DFT results

formula, case, theory, remark, Fermi contact hyperfine constant of ⁷⁵As [MHz], axial hyperfine interaction parameter b for ⁷⁵As (where A∥ = a + 2b) [MHz]
gallium arsenide (GaAs), "vacancy–Si complex (Va_As–Si_Ga), charge +1, spin 1/2, about Cs symmetry, nucleus: As with 4 Ga at 2.44 to 2.50 Å, 6.13 Å from the atom with the most spin, mean of 2 alike", DD-PBE0 on HSE06 geometries, this charge is never the stable one; the isotropic part lacks core polarization, 63.0, 10.6